First-principles data

* substitutional B on the Si site at the NiSi(101)/Si(111) interface, incorporated dose: 0.97x10^14 at/cm2: r2SCAN (remark: an idealized interface; this method failed its lab check) interface segregation energy E_seg with respect to bulk Si -0.71 eV, interfacial segregation energy relative to bulk NiSi -1.15 eV
* SiSe2(110) on a NbBO4(110) substrate: r²SCAN+rVV10 ideal work of separation 0.13 J m-2, shortest interfacial contact distance 3.05 angstrom, interface dipole potential -0.35 eV
* P4/mmm TiAl(110) on P63mc ZnS(10-10) [4H polytype]: r²SCAN+rVV10 shortest interfacial contact distance 2.42 angstrom, interface dipole potential -0.43 eV
* LuPd(110) on a Sc2Te3(001) substrate: r²SCAN+rVV10 shortest interfacial contact distance 2.90 angstrom, interface dipole potential -0.99 eV
* CaTiO3(010) covered by Cu2ZnGeS4(001): r²SCAN+rVV10 with HSE06 band edges VBO (Cu2ZnGeS4 − CaTiO3) 2.07 eV, CBO (Cu2ZnGeS4 − CaTiO3) -0.20 eV
* MoP(10-11) on a V2O5(001) substrate: r²SCAN+rVV10 shortest interfacial contact distance 1.97 angstrom, interface dipole potential -3.03 eV
* ScSe(100) on an InGaSb2(001) [zincblende (100)] substrate: r²SCAN+rVV10 (remark: this method failed a lab check: work of separation) ideal work of separation 0.83 J m-2
* TaN(10-11) [P-6m2] on top of NaErS2(10-14): r²SCAN+rVV10 with HSE06 band edges (remark: this method failed a lab check: a barrier's change between two metals on one substrate; 4f levels left out) Schottky barrier height for electrons 0.40 eV, Schottky barrier height for holes 2.74 eV
* V8N(100) on a rhombohedral LaAlO3(11-20) substrate: r²SCAN+rVV10 (remark: this method failed a lab check: work of separation) ideal work of separation 2.59 J m-2
* P63/mmc V2GaC(10-10) on F-43m ScNiSb(110): r²SCAN+rVV10 shortest interfacial contact distance 2.39 angstrom, interface dipole potential 0.44 eV
* Ca4P2O(101) covered by B(11-20): r²SCAN+rVV10 with HSE06 band edges VBO (B − Ca4P2O) 1.23 eV, CBO (B − Ca4P2O) 1.25 eV
* Ti3Cu4 deposited on AlAs(001): r2SCAN interfacial energy per unit area (γ_int) 0.17 J m-2